AgMg2InTe4 (I-42m); r2SCAN; high-frequency dielectric constant ε_∞ (r2SCAN): 6.67
O3-NaRhO₂; r2SCAN; high-frequency dielectric constant ε_∞ (r2SCAN): 5.84
Mg₂CdZn₂S₅ (I-4m2); r2SCAN; high-frequency dielectric constant ε_∞ (r2SCAN): 4.70